r2SCAN run on CsCaMnCl6(100) slab (C2, #5), film thickness 10.4 Å finished: largest local spin magnetic moment μ_spin = 3.771 μB
B1WC run on CaI2 (R-3m, #166), I-site Se, substituted fraction x = 1/24 (remark: doubtful: differences from other cells or methods may come from unequal k-meshes, smearings or other settings) finished: largest local spin magnetic moment μ_spin = 0.468 μB